DFT results

InGaZnO4 with an amorphous structure, O atom (neighbours Ga at 1.87 Å (which has 4 O), Zn at 1.90 Å (4 O), In at 2.10 Å (5 O)), pristine, quenched model 2; HSE06 ΔSCF on r2SCAN geometries (remark: not checked against measurements; a learned potential made the glass); O 1s XPS binding energy shift vs. the mean over O atoms in the defect-free film: -0.06 eV
methyl-functionalized amorphous SiO2 (model of SiOCH) with 2.8 Si-CH3/nm² and 1.4 OH/nm², reaction OH* + PhSH → SPh* + H2O (PhSH = benzenethiol), slab cell with a surface area of 1.45 nm²; r2SCAN+rVV10 (remark: this method missed its lab check on barriers; one patch of a glass that a learned potential made; the slab may have a lower form); ΔE‡ (from the adsorbed state): 1.81 eV; transition-state level, with the zero of energy at the separated reactants: 1.00 eV